DFT results

According to DFT (r2SCAN), Zn2BeO3 (Cc) has a r2SCAN-calculated ε_inf of 3.77.
According to DFT (r2SCAN), Sr3Ge2O7 (I4/mmm) has a r2SCAN-calculated ε_inf of 3.92.
At the DFT (r2SCAN) level, Bi2WO10Te2 (C2/c) shows a r2SCAN-calculated ε_inf of 5.33.
At the DFT (r2SCAN) level, LaCN2F (Cmcm) shows a r2SCAN-calculated ε_inf of 4.04.
At the DFT (r2SCAN) level, CdSb2S4 (C2/m) shows a r2SCAN-calculated ε_inf of 7.53.
According to DFT (r2SCAN), AlHg2CuTe4 (Pmn2_1) has a r2SCAN-calculated ε_inf of 10.68.
According to DFT (r2SCAN), Mg2Cs2Te3 (C2/m) has a r2SCAN-calculated ε_inf of 4.35.
According to DFT (r2SCAN), Sc3BO6 (Cmc2_1) has a r2SCAN-calculated ε_inf of 4.25.
According to DFT (r2SCAN), VSr2O4Br (Pbcm) has a r2SCAN-calculated ε_inf of 3.37.
At the DFT (r2SCAN) level, SnAlAgTe4 (I-4) shows a r2SCAN-calculated ε_inf of 9.63.
According to DFT (r2SCAN), NaGaSiO4 (Pna21) has a r2SCAN-calculated ε_inf of 2.53.
According to DFT (r2SCAN), CdCuAgSiS4 (I-4) has a r2SCAN-calculated ε_inf of 6.46.
According to DFT (r2SCAN), Zn4O(AsO4)2 (P21/c) has a r2SCAN-calculated ε_inf of 3.54.
According to DFT (r2SCAN), LiScSiO4 (Pnma) has a r2SCAN-calculated ε_inf of 3.24.
At the DFT (r2SCAN) level, VAgCs2S4 (Fddd) shows a r2SCAN-calculated ε_inf of 4.14.
According to DFT (r2SCAN), TiPb3O5 (P2_1) has a r2SCAN-calculated ε_inf of 5.03.
According to DFT (r2SCAN), AgAsO3 (R-3) has a r2SCAN-calculated ε_inf of 4.42.
At the DFT (r2SCAN) level, Nb3SeI3Br4 (P3m1) shows a r2SCAN-calculated ε_inf of 7.57.
According to DFT (r2SCAN), Zn3BeO4 (I-42m) has a r2SCAN-calculated ε_inf of 3.89.
At the DFT (r2SCAN) level, SnZn2SiP4 (I-4) shows a r2SCAN-calculated ε_inf of 9.99.
According to DFT (r2SCAN), Ta2SrK2O7 (I4/mmm) has a r2SCAN-calculated ε_inf of 3.84.
At the DFT (r2SCAN) level, HgTeSe2 (C2/m) shows a r2SCAN-calculated ε_inf of 17.57.
At the DFT (r2SCAN) level, CuZn2GaTe4 (I-42m) shows a r2SCAN-calculated ε_inf of 9.43.
At the DFT (r2SCAN) level, MgLa2BaO5 (Immm) shows a r2SCAN-calculated ε_inf of 4.21.
At the DFT (r2SCAN) level, AlGaMgO4 (P4_122) shows a r2SCAN-calculated ε_inf of 3.24.
At the DFT (r2SCAN) level, sillenite-type Bi12GeO20 shows a r2SCAN-calculated ε_inf of 5.67.
According to DFT (r2SCAN), orthopyroxene MgGeO3 has a r2SCAN-calculated ε_inf of 3.09.
According to DFT (r2SCAN), CsAsSe3 (P2_1) has a r2SCAN-calculated ε_inf of 5.77.
At the DFT (r2SCAN) level, Cu2SiSe3 (Cc) shows a r2SCAN-calculated ε_inf of 10.30.
According to DFT (r2SCAN), SnZn8Cd3Te12 (P1) has a r2SCAN-calculated ε_inf of 8.38.
At the DFT (r2SCAN) level, åkermanite (MgCa2Si2O7) shows a r2SCAN-calculated ε_inf of 2.75.
At the DFT (r2SCAN) level, In2SbP (I-42d) shows a r2SCAN-calculated ε_inf of 12.43.